Simulation summary

* wurtzite AlN, Hᵢ–Ca(Al) center, charge +1, spin 1/2, about C1 symmetry, nucleus: Al with 4 N at 1.85 to 1.91 Å, 1.91 Å from the atom with the most spin: HSE (remark: the isotropic part lacks core polarization) principal ²⁷Al hyperfine value (smallest in size) -26.2 MHz, principal ²⁷Al hyperfine value (middle in size) -28.5 MHz, principal ²⁷Al hyperfine value (largest in size) -29.4 MHz